Computed values

Compound; Case; Functional; Remark; Result
homogeneous gas reaction SiH2I2 + SiHCl → SiH2ClSiHI2 (bond insertion); -; ωB97M-V//ωB97X-D3(BJ); this method missed its lab check on activation energies; ΔH‡(298 K) relative to separated reactants on the singlet surface 0.8 kJ mol⁻¹
gas-phase oxidative addition NbHCp2 + CH3OH → NbH2(CH3O)Cp2; -; PBE0-D3(BJ)//ωB97X-D3(BJ); the same calculation in ωB97M-V missed its lab check on activation energies; ΔH‡(298 K) relative to separated reactants on the singlet surface 18.0 kJ mol⁻¹
protolytic elimination of H2 from RuH2(PF3)4 + HCl to form RuHCl(PF3)4 in the gas phase; -; PW6B95-D3(BJ)//ωB97X-D3(BJ) (ωB97X-V for some structures); the same calculation in ωB97M-V missed its lab check on activation energies; ΔH‡(298 K) relative to separated reactants on the singlet surface 149.2 kJ mol⁻¹
the gas-phase silylation SiH2I2 + Si2Cl6 → SiHI2SiCl3 + SiHCl3; -; PBE0-D3(BJ)//ωB97X-D3(BJ); not checked against measurements; ΔH‡(298 K) relative to separated reactants on the singlet surface 243.7 kJ mol⁻¹
protolytic elimination of HF from Ti(OH)F3 + H2O to form Ti(OH)2F2 in the gas phase; -; PBE0-D3(BJ)//ωB97X-D3(BJ); "the same calculation in ωB97M-V missed its lab check on activation energies; the saddle lies below the separated products"; ΔH‡(298 K) relative to separated reactants on the singlet surface 29.7 kJ mol⁻¹
gas-phase abstraction Rh(EtCp)(chd) + OH → Rh(cyclo[CH2CHCHCHCHCH])(EtCp) + H2O; chd: 1,3-cyclohexadiene; ωB97M-V//ωB97X-D3(BJ); "this method missed its lab check on activation energies; part of the path wasn't followed, so the barrier may be higher"; activation enthalpy ΔH‡ at 298 K for the doublet pathway from isolated reactants -64.2 kJ mol⁻¹
protolytic elimination of H2 from SiHCl2OH + H2O to form SiCl2(OH)2 in the gas phase; -; r2SCAN-D4//ωB97X-D3(BJ); the same calculation in ωB97M-V missed its lab check on activation energies; ΔH‡(298 K) relative to separated reactants on the singlet surface 114.3 kJ mol⁻¹
gas-phase abstraction Ti(N(CH3)2)2Cl2 + NH2 → Ti(CH3NCH2)(N(CH3)2)Cl2 + NH3; -; PW6B95-D3(BJ)//ωB97X-D3(BJ); the same calculation in ωB97M-V missed its lab check on activation energies; activation enthalpy ΔH‡ at 298 K for the doublet pathway from isolated reactants -7.1 kJ mol⁻¹
protolytic elimination of HF from GaFI2 + HI to form GaI3 in the gas phase; -; PBE0-D3(BJ)//ωB97X-D3(BJ); the same calculation in ωB97M-V missed its lab check on activation energies; ΔH‡(298 K) relative to separated reactants on the singlet surface -22.2 kJ mol⁻¹
gas-phase reaction Hf(CH3O)(MeCp)2(CH3) + cyclo[OSiH2OSiH2OSiH2] → Hf(OSiH2OSiH2OSiH2OCH3)(MeCp)2(CH3); "second reactant: a molecular model of a siloxane ring of three Si; surface modeled: silica"; ωB97M-V//ωB97X-D3(BJ); not checked against measurements; ΔH‡(298 K) relative to separated reactants on the singlet surface -6.1 kJ mol⁻¹
RhF6 + CH3CH(CH3)OH → Rh(CH3CH(CH3)O)F5 + HF (protonolysis, gas phase); -; r2SCAN-D4//ωB97X-D3(BJ); the same calculation in ωB97M-V missed its lab check on activation energies; quartet-path enthalpy barrier at 298 K measured from the separated reactants 15.7 kJ mol⁻¹
protolytic elimination of HF from NbF5 + CH3CH2OH to form Nb(CH3CH2O)F4 in the gas phase; -; CCSD(T)//ωB97X-D3(BJ); "the same calculation in ωB97M-V missed its lab check on activation energies; the saddle lies below the separated products; its basis overbinds saddles with such heavy atoms, so the barrier is probably too low"; ΔH‡(298 K) relative to separated reactants on the singlet surface -15.1 kJ mol⁻¹
protolytic elimination of CH3OH from Ta(CH3O)4(OH) + H2O to form Ta(CH3O)3(OH)2 in the gas phase; -; PW6B95-D3(BJ)//ωB97X-D3(BJ); "the same calculation in ωB97M-V missed its lab check on activation energies; the saddle lies below the separated products"; ΔH‡(298 K) relative to separated reactants on the singlet surface -10.0 kJ mol⁻¹
gas-phase abstraction Pt(CH3)2(cod) + NH2 → Pt(cyclo[CH2CH2CHCHCH2CHCHCH])(CH3)2 + NH3; cod: 1,5-cyclooctadiene; r2SCAN-D4//ωB97X-D3(BJ); the same calculation in ωB97M-V missed its lab check on activation energies; activation enthalpy ΔH‡ at 298 K for the doublet pathway from isolated reactants -9.0 kJ mol⁻¹
the gas-phase ligand exchange Ta(CH3)3I2 + Al(CH3)3 → Ta(CH3)4I + Al(CH3)2I; -; PW6B95-D3(BJ)//ωB97X-D3(BJ); "not checked against measurements; the saddle lies below the separated products; a lower saddle may exist"; ΔH‡(298 K) relative to separated reactants on the singlet surface -20.6 kJ mol⁻¹
metathesis reaction ZrF4 + SiH2I2 → ZrF3I + SiH2FI in the gas phase; -; ωB97M-V//ωB97X-D3(BJ); not checked against measurements; ΔH‡(298 K) relative to separated reactants on the singlet surface 35.3 kJ mol⁻¹
gas-phase protolysis Pt(CH2CHCH2)2 + CH3C(O)OH → Pt(CH2CHCH2)(CH3C(O)O) + CH3CHCH2; -; PBE0-D3(BJ)//ωB97X-D3(BJ); "the same calculation in ωB97M-V missed its lab check on activation energies; part of the path wasn't followed, so the barrier may be higher"; ΔH‡(298 K) relative to separated reactants on the singlet surface 43.0 kJ mol⁻¹
gas-phase ligand exchange Ti(N(CH3)2)3Cp + Si2H6 → TiH(N(CH3)2)2Cp + CH3N(CH3)SiH2SiH3; -; PW6B95-D3(BJ)//ωB97X-D3(BJ); not checked against measurements; ΔH‡(298 K) relative to separated reactants on the singlet surface 38.8 kJ mol⁻¹
gas-phase oxidative addition Ir(hfac)(CO)2 + CH3OH → IrH(CH3O)(hfac)(CO)2; hfac: hexafluoroacetylacetonate; r2SCAN-D4//ωB97X-D3(BJ); the same calculation in ωB97M-V missed its lab check on activation energies; ΔH‡(298 K) relative to separated reactants on the singlet surface 128.1 kJ mol⁻¹
protolytic elimination of HCl from RuCl4 + N2H4 to form Ru(NH2NH)Cl3 in the gas phase; -; CCSD(T)//ωB97X-D3(BJ); "the same calculation in ωB97M-V missed its lab check on activation energies; a ground state's spin is unsure; its basis overbinds saddles with such heavy atoms, so the barrier is probably too low"; enthalpy of activation at 298 K (triplet pathway, from separated reactants) -73.7 kJ mol⁻¹
gas-phase ligand exchange Al(CH3CH(CH3)O)(CH3)2 + GeH4 → AlH(CH3CH(CH3)O)(CH3) + GeH3CH3; -; r2SCAN-D4//ωB97X-D3(BJ); not checked against measurements; ΔH‡(298 K) relative to separated reactants on the singlet surface 114.4 kJ mol⁻¹
MoI4 + (CH3)2NNH2 → Mo(CH3N(CH3)NH)I3 + HI (protonolysis, gas phase); -; PW6B95-D3(BJ)//ωB97X-D3(BJ); the same calculation in ωB97M-V missed its lab check on activation energies; enthalpy of activation at 298 K (triplet pathway, from separated reactants) 5.6 kJ mol⁻¹
the gas-phase abstraction SiH2I2 + SiCl3 → SiH2I + SiCl3I; -; r2SCAN-D4//ωB97X-D3(BJ); "the same calculation in ωB97M-V missed its lab check on activation energies; the saddle lies below the separated products"; activation enthalpy ΔH‡ at 298 K for the doublet pathway from isolated reactants -0.5 kJ mol⁻¹
gas-phase protolysis Ni(CH2CHCH2)Cp + CH3C(O)OH → Ni(CH3C(O)O)Cp + CH3CHCH2; -; r2SCAN-D4//ωB97X-D3(BJ); "the same calculation in ωB97M-V missed its lab check on activation energies; spin-contaminated; part of the path wasn't followed, so the barrier may be higher"; ΔH‡(298 K) relative to separated reactants on the singlet surface 70.1 kJ mol⁻¹